Computed values

When the gas-phase reaction AlMe2(OiPr) + H2O → AlMe(OH)(OiPr) + CH4 is calculated with transition-state theory on ωB97M(2)//PBE0-D3(BJ) (remark: not checked against measurements; the reactants first form a complex; the barrier from the reactants' complex may be much higher), the log10 of the reaction frequency per molecule (s⁻¹) in 100 Pa of co-reactant at 200 °C is 2.0, the log10 of the reaction frequency per molecule (s⁻¹) in 100 Pa of co-reactant at 300 °C is 2.1 and the log10 of the reaction frequency per molecule (s⁻¹) in 100 Pa of co-reactant at 400 °C is 2.1.
We ran transition-state theory on r²SCAN-D4//PBE0-D3(BJ) on the gas-phase reaction Ta(NtBu)(NMe2)3 + H2 → Ta(NtBu)H(NMe2)2 + HNMe2 (remark: not checked against measurements) and found that its log10 of the reaction frequency per molecule (s⁻¹) in 100 Pa of co-reactant at 200 °C is -6.6, its log10 of the reaction frequency per molecule (s⁻¹) in 100 Pa of co-reactant at 300 °C is -4.7 and its log10 of the reaction frequency per molecule (s⁻¹) in 100 Pa of co-reactant at 400 °C is -3.4.
When the gas-phase reaction ZrF4 + H2O → ZrF3(OH) + HF is calculated with transition-state theory on PBE0-D3(BJ) (remark: not checked against measurements; the saddle lies below the separated products; the barrier from the reactants' complex may be much higher), the log10 of the reaction frequency per molecule (s⁻¹) in 100 Pa of co-reactant at 200 °C is 2.5, the log10 of the reaction frequency per molecule (s⁻¹) in 100 Pa of co-reactant at 300 °C is 2.6 and the log10 of the reaction frequency per molecule (s⁻¹) in 100 Pa of co-reactant at 400 °C is 2.7.
When the gas-phase reaction SiH2Cl2 + HF → SiH2FCl + HCl is calculated with transition-state theory on ωB97M-V//PBE0-D3(BJ) (remark: not checked against measurements; the barrier from the reactants' complex may be much higher), the log10 of the reaction frequency per molecule (s⁻¹) in 100 Pa of co-reactant at 200 °C is -7.9, the log10 of the reaction frequency per molecule (s⁻¹) in 100 Pa of co-reactant at 300 °C is -6.0 and the log10 of the reaction frequency per molecule (s⁻¹) in 100 Pa of co-reactant at 400 °C is -4.6.
When the gas-phase reaction B(NEt2)3 + HF → BF(NEt2)2 + HNEt2 is calculated with transition-state theory on r²SCAN-D4//PBE0-D3(BJ) (remark: not checked against measurements; the barrier from the reactants' complex may be much higher), the log10 of the reaction frequency per molecule (s⁻¹) in 100 Pa of co-reactant at 200 °C is -0.7, the log10 of the reaction frequency per molecule (s⁻¹) in 100 Pa of co-reactant at 300 °C is 0.0 and the log10 of the reaction frequency per molecule (s⁻¹) in 100 Pa of co-reactant at 400 °C is 0.5.
When the gas-phase reaction RuCp2 + NH3 → RuCp(NH2) + CpH is calculated with transition-state theory on CCSD(T)//PBE0-D3(BJ) (remark: not checked against measurements; the saddle lies below the separated products; the barrier from the reactants' complex may be much higher), the log10 of the reaction frequency per molecule (s⁻¹) in 100 Pa of co-reactant at 200 °C is -23.8, the log10 of the reaction frequency per molecule (s⁻¹) in 100 Pa of co-reactant at 300 °C is -18.0 and the log10 of the reaction frequency per molecule (s⁻¹) in 100 Pa of co-reactant at 400 °C is -14.8.
We ran transition-state theory on ωB97M-V//PBE0-D3(BJ) on the gas-phase reaction Sc(OMe)3 + NH3 → Sc(NH2)(OMe)2 + MeOH (remark: not checked against measurements; the saddle lies below the separated products; the reactants first form a complex; the barrier from the reactants' complex may be much higher) and found that its log10 of the reaction frequency per molecule (s⁻¹) in 100 Pa of co-reactant at 200 °C is -0.2, its log10 of the reaction frequency per molecule (s⁻¹) in 100 Pa of co-reactant at 300 °C is 1.3 and its log10 of the reaction frequency per molecule (s⁻¹) in 100 Pa of co-reactant at 400 °C is 2.3.
We ran transition-state theory on ωB97M(2)//PBE0-D3(BJ) on the gas-phase reaction Rh(acac)3 + H2O → Rh(OH)(acac)2 + Hacac (acac: acetylacetonato) (remark: not checked against measurements; the saddle lies below the separated products; a lower saddle may have been missed; the barrier from the reactants' complex may be much higher) and found that its log10 of the reaction frequency per molecule (s⁻¹) in 100 Pa of co-reactant at 200 °C is -9.1, its log10 of the reaction frequency per molecule (s⁻¹) in 100 Pa of co-reactant at 300 °C is -6.9 and its log10 of the reaction frequency per molecule (s⁻¹) in 100 Pa of co-reactant at 400 °C is -5.4.
We ran transition-state theory on ωB97M(2)//PBE0-D3(BJ) on the gas-phase reaction Ru(EtCp)Me(CO)2 + SiH4 → Ru(EtCp)H(CO)2 + SiH3Me (remark: not checked against measurements; oxidative addition wasn't searched) and found that its log10 of the reaction frequency per molecule (s⁻¹) in 100 Pa of co-reactant at 200 °C is -22.9, its log10 of the reaction frequency per molecule (s⁻¹) in 100 Pa of co-reactant at 300 °C is -18.5 and its log10 of the reaction frequency per molecule (s⁻¹) in 100 Pa of co-reactant at 400 °C is -15.4.
We ran transition-state theory on CCSD(T)//PBE0-D3(BJ) on the gas-phase reaction HfCp(NMe2)3 + HF → HfCpF(NMe2)2 + HNMe2 (remark: not checked against measurements; the reactants first form a complex; the barrier from the reactants' complex may be much higher) and found that its log10 of the reaction frequency per molecule (s⁻¹) in 100 Pa of co-reactant at 200 °C is 6.4, its log10 of the reaction frequency per molecule (s⁻¹) in 100 Pa of co-reactant at 300 °C is 5.7 and its log10 of the reaction frequency per molecule (s⁻¹) in 100 Pa of co-reactant at 400 °C is 5.1.
We ran transition-state theory on ωB97M-V//PBE0-D3(BJ) on the gas-phase reaction BMe3 + H2S → BMe2(SH) + CH4 (remark: not checked against measurements; the barrier from the reactants' complex may be much higher) and found that its log10 of the reaction frequency per molecule (s⁻¹) in 100 Pa of co-reactant at 200 °C is -9.1, its log10 of the reaction frequency per molecule (s⁻¹) in 100 Pa of co-reactant at 300 °C is -7.1 and its log10 of the reaction frequency per molecule (s⁻¹) in 100 Pa of co-reactant at 400 °C is -5.6.
When the gas-phase reaction InH3 + NH3 → InH2(NH2) + H2 is calculated with transition-state theory on PBE0-D3(BJ) (remark: not checked against measurements; the barrier from the reactants' complex may be much higher), the log10 of the reaction frequency per molecule (s⁻¹) in 100 Pa of co-reactant at 200 °C is -4.0, the log10 of the reaction frequency per molecule (s⁻¹) in 100 Pa of co-reactant at 300 °C is -2.6 and the log10 of the reaction frequency per molecule (s⁻¹) in 100 Pa of co-reactant at 400 °C is -1.7.
We ran transition-state theory on ωB97M(2)//PBE0-D3(BJ) on the gas-phase reaction WMe6 + H2O → WMe5(OH) + CH4 (remark: not checked against measurements; the barrier from the reactants' complex may be much higher) and found that its log10 of the reaction frequency per molecule (s⁻¹) in 100 Pa of co-reactant at 200 °C is -2.9, its log10 of the reaction frequency per molecule (s⁻¹) in 100 Pa of co-reactant at 300 °C is -2.0 and its log10 of the reaction frequency per molecule (s⁻¹) in 100 Pa of co-reactant at 400 °C is -1.4.
When the gas-phase reaction SiMe3(NC4H8) + NH3 → SiMe2(NH2)(NC4H8) + CH4 (NC4H8: pyrrolidino) is calculated with transition-state theory on r²SCAN-D4//PBE0-D3(BJ) (remark: not checked against measurements; the barrier from the reactants' complex may be much higher), the log10 of the reaction frequency per molecule (s⁻¹) in 100 Pa of co-reactant at 200 °C is -19.9, the log10 of the reaction frequency per molecule (s⁻¹) in 100 Pa of co-reactant at 300 °C is -16.0 and the log10 of the reaction frequency per molecule (s⁻¹) in 100 Pa of co-reactant at 400 °C is -13.3.
When the gas-phase reaction Mo(iPr-amd)3 + H2 → MoH(iPr-amd)2 + HiPr-amd (iPr-amd: N,N'-diisopropylacetamidinato) is calculated with transition-state theory on ωB97M(2)//PBE0-D3(BJ) (remark: not checked against measurements; the saddle lies below the separated products; oxidative addition wasn't searched), the log10 of the reaction frequency per molecule (s⁻¹) in 100 Pa of co-reactant at 200 °C is -8.5, the log10 of the reaction frequency per molecule (s⁻¹) in 100 Pa of co-reactant at 300 °C is -6.3 and the log10 of the reaction frequency per molecule (s⁻¹) in 100 Pa of co-reactant at 400 °C is -4.8.
We ran transition-state theory on ωB97M(2)//PBE0-D3(BJ) on the gas-phase reaction Zr(OtBu)4 + HF → ZrF(OtBu)3 + tBuOH (remark: not checked against measurements; the saddle lies below the separated products; the reactants first form a complex; the barrier from the reactants' complex may be much higher) and found that its log10 of the reaction frequency per molecule (s⁻¹) in 100 Pa of co-reactant at 200 °C is 5.3, its log10 of the reaction frequency per molecule (s⁻¹) in 100 Pa of co-reactant at 300 °C is 4.5 and its log10 of the reaction frequency per molecule (s⁻¹) in 100 Pa of co-reactant at 400 °C is 3.9.